Within RPBE on r²SCAN geometries, substitutional indium on an palladium site in a-Pd80Si20 (avg. over sites) (remark: not checked against measurements; a learned potential made the glass; only 2 sites gave a value; sites were chosen for an easy hop of the host's atom) is found to have an E_b(solute–V_Pd), neighbouring pair, positive for attraction of 0.19 eV.